DFT results

1. MgCu₂SnTe₄ (space group I4̄2m, tetragonal): r²SCAN directionally averaged hole effective mass (harmonic mean) 0.167 m_e
2. ScIn₃S₆ (space group R3, rhombohedral): PBEsol directionally averaged hole effective mass (harmonic mean) 0.891 m_e, Hill-averaged shear modulus GH 26.78 GPa, Hill Young's modulus EH 72.48 GPa, elastic constant C11 127.1 GPa, elastic constant C12 71.97 GPa
3. Rb₂GeF₄Br₂ (space group I4/mmm, tetragonal): r2SCAN+rVV10 (remark: doubtful) directionally averaged hole effective mass (harmonic mean) 3.167 m_e
4. Cs2SrCaBr6 (space group Fm-3m): r²SCAN (remark: doubtful) directionally averaged hole effective mass (harmonic mean) 1.548 m_e
5. Rb₂PbZnF₆ (space group Fm3̄m, cubic): mTASK directionally averaged hole effective mass (harmonic mean) 0.824 m_e
6. In₃GaAl₂P₄As₂ (space group Cm, monoclinic): r²SCAN directionally averaged hole effective mass (harmonic mean) 0.212 m_e, highest Γ-point phonon frequency of the simulation cell 415.3 cm-1, formation energy referenced to the Cm phases of Ga₂AlP₂As and In₂AlP₂As -3.899 meV per atom
7. ordered In₀.₂Ga₀.₂Al₀.₆Sb (space group Imm2, orthorhombic): r²SCAN directionally averaged hole effective mass (harmonic mean) 0.152 m_e
8. ordered Mg₀.₂Zn₀.₈S (space group R3m, rhombohedral): PBEsol directionally averaged hole effective mass (harmonic mean) 0.439 m_e, Hill-averaged shear modulus GH 29.47 GPa, Hill Young's modulus EH 78.03 GPa, elastic constant C11 122.5 GPa, elastic constant C12 52.94 GPa
9. ordered Bi₂Se₁.₅S₀.₅Te (space group Pm, monoclinic): LDA directionally averaged hole effective mass (harmonic mean) 0.593 m_e
10. BeMgSe₂ (space group P4̄m2, tetragonal): PBEsol directionally averaged hole effective mass (harmonic mean) 0.445 m_e, Hill-averaged shear modulus GH 25.38 GPa, Hill Young's modulus EH 66.87 GPa, elastic constant C11 104.5 GPa, elastic constant C12 24.25 GPa
11. Ba₃Mg₂Cu₂P₄ (space group P3̄m1, trigonal): r²SCAN (remark: doubtful: the gap is so narrow that the bands may be inverted) directionally averaged hole effective mass (harmonic mean) 0.234 m_e
12. Cs₃Cu₃As₂ (space group R3̄m, rhombohedral): r²SCAN directionally averaged hole effective mass (harmonic mean) 0.997 m_e, highest Γ-point phonon frequency of the simulation cell 280.7 cm-1